r2SCAN+rVV10 gives Rh_Co in tetragonal CuCo₂Si₂ in P4/mbm (on 1 of 12 sublattice sites) a substitutional energy of -0.40 eV.
DFT (PBEsol) gives Pt_Cu in stannite-type CdCu₂GeTe₄ (on 1 of 8 sublattice sites) a substitutional energy of 0.45 eV.